Computed values

## IrO$_{2}$ (space group P4$_{2}$/mnm)
DFT-r2SCAN results
room-temperature resistivity: 9 μΩ cm
expt.: resistivity = 50 μΩ cm (300 K)

## VNb$_{2}$N$_{3}$ (space group P$\bar{6}$m2)
DFT-PBEsol results
remark: doubtful
room-temperature resistivity: 32 μΩ cm

## TiWC (space group P3m1)
DFT-PBEsol results
remark: doubtful
room-temperature resistivity: 67 μΩ cm

## NiAs-type ScTe (space group P6$_{3}$/mmc)
DFT-PBEsol results
room-temperature resistivity: 48 μΩ cm

## TiNbN2 (space group P-6m2)
DFT-r2SCAN results
room-temperature resistivity: 69 μΩ cm

## LaSe (space group Fm-3m), on the lattice of LaTe
DFT-PBEsol results
remark: doubtful
room-temperature resistivity: 48 μΩ cm
expt.: unstrained LaSe (NaCl type, Fm-3m): resistivity = 50 μΩ cm

## CaF2-type NiSi$_{2}$
DFT-r2SCAN results
room-temperature resistivity: 12 μΩ cm
expt.: resistivity = 50 μΩ cm (approximate value, silicide formed at 750 C)

## NiCuSn$_{2}$ (space group P$\bar{3}$m1), in the AuCuSn$_{2}$ lattice
DFT-PBEsol results
room-temperature resistivity: 13 μΩ cm